Calculated properties

Compound; Symmetry; System; Theory; Result; experiment
BaCuScS3; Cmcm; -; r2SCAN; "density ρ 4.42 g/cm^3; E_compound − E_competing phases -67 meV per atom; E_coh 5.02 eV/atom"; -
LiIn₃As₂S₂; P-4m2; -; r2SCAN; "density ρ 4.59 g/cm^3; E_compound − E_competing phases 25 meV per atom; E_coh 3.29 eV/atom"; -
CaY6Te8; Fm-3m; -; r2SCAN+rVV10; "density ρ 5.74 g/cm^3; E_compound − E_competing phases 24 meV per atom; E_coh 4.88 eV/atom; density of states at the Fermi level 0.32 per eV per atom"; -
La₂(CN₂)₃; C2/c; -; r2SCAN+rVV10; "density ρ 4.34 g/cm^3; E_compound − E_competing phases 12 meV per atom; E_coh 6.43 eV/atom"; -
ZnTiN₂; P6₃/mmc; -; r2SCAN; "density ρ 5.96 g/cm^3; E_compound − E_competing phases 304 meV per atom; E_coh 4.69 eV/atom"; -
α-Ti; P63/mmc; -; PBEsol; "density ρ 4.75 g/cm^3; E_compound − E_competing phases 14 meV per atom; density of states at the Fermi level 0.95 per eV per atom"; density 4.51 g/cm³ (α, hcp, 293 K)
Re₄As₅S₄; F-43m; -; r2SCAN+rVV10; "density ρ 8.55 g/cm^3; E_compound − E_competing phases 9 meV per atom; E_coh 4.98 eV/atom; density of states at the Fermi level 0.21 per eV per atom"; -
orthorhombic Mo₄O₁₁; Pnma; -; HSE06; density ρ 4.12 g/cm^3; -
HeW₅₄; P-4m2; treated as non-magnetic; r2SCAN; "density ρ 19.07 g/cm^3; E_coh 7.71 eV/atom; density of states at the Fermi level 0.421 per eV per atom"; -
LiAg₅Cd₄; P-1; -; r2SCAN; "density ρ 9.07 g/cm^3; E_compound − E_competing phases 10 meV per atom; E_coh 2.13 eV/atom; density of states at the Fermi level 0.27 per eV per atom"; -
Lu₈Bi₇TaO₃₂; C2; -; HSE06; "density ρ 9.87 g/cm^3; E_compound − E_competing phases 23 meV per atom"; -
Zr₃N₄; Cmcm; -; r2SCAN; "density ρ 6.38 g/cm^3; E_coh 6.95 eV/atom"; Zr3N4 (cubic (c-Zr3N4), I-43d): density 7.15 g/cm³
Cu₃AlSe₄; I-42m; -; r2SCAN; "density ρ 5.28 g/cm^3; E_compound − E_competing phases 3 meV per atom; E_coh 3.65 eV/atom; density of states at the Fermi level 0.76 per eV per atom"; -
NbWB₂; Amm2; -; r2SCAN; "density ρ 11.44 g/cm^3; E_compound − E_competing phases -11 meV per atom; E_coh 7.33 eV/atom; density of states at the Fermi level 0.36 per eV per atom"; -
Pt₂InSn; P6₃/mmc; -; r2SCAN; "density ρ 13.48 g/cm^3; E_coh 4.71 eV/atom; density of states at the Fermi level 0.227 per eV per atom"; -
LaMgGa₃; I-4m2; treated as non-magnetic; r2SCAN+rVV10; "density ρ 5.91 g/cm^3; E_coh 3.60 eV/atom; density of states at the Fermi level 0.451 per eV per atom"; -
La₄AuSi₅O₁₈; P1; -; r2SCAN; "density ρ 4.86 g/cm^3; E_compound − E_competing phases 136 meV per atom; E_coh 6.29 eV/atom"; -
BaMg₅Sb₄; P-3m1; -; r2SCAN+rVV10; "density ρ 4.27 g/cm^3; E_compound − E_competing phases 12 meV per atom; E_coh 2.96 eV/atom"; -
U₃Co₂Ni₄; Cmcm; -; r2SCAN; "density ρ 13.88 g/cm^3; E_compound − E_competing phases 44 meV per atom; E_coh 5.11 eV/atom; density of states at the Fermi level 0.81 per eV per atom"; -
Nb₃Sb₂Te₅; P4₂/mnm; -; r2SCAN; "density ρ 7.95 g/cm^3; E_compound − E_competing phases 1 meV per atom; E_coh 4.03 eV/atom"; -
Li10Mg4O9; P42/nmc; -; r2SCAN; "density ρ 2.37 g/cm^3; E_compound − E_competing phases 44 meV per atom; E_coh 4.38 eV/atom"; -
AuSc7B24O48; C2; -; r2SCAN; "density ρ 2.84 g/cm^3; E_compound − E_competing phases 57 meV per atom; E_coh 6.70 eV/atom"; -
Ca3Ag2Zn2P4; P-3m1; -; r2SCAN+rVV10; "density ρ 4.46 g/cm^3; E_compound − E_competing phases 47 meV per atom; E_coh 3.59 eV/atom; density of states at the Fermi level 0.04 per eV per atom"; -
eta2-CuAl; -; -; PBEsol; "density ρ 5.52 g/cm^3; E_compound − E_competing phases -16 meV per atom; density of states at the Fermi level 0.20 per eV per atom"; density 5.31 g/cm³ (η)